r²SCAN+rVV10 gives Cu2Ca2OI5 (C2/m) a heat of formation of -1.2 eV atom⁻¹.
HSE06 hybrid DFT gives PdTl2As4Se8 (C2/c) a calculated minimum direct band gap of 1.28 eV and a calculated band gap including spin-orbit coupling of 0.84 eV.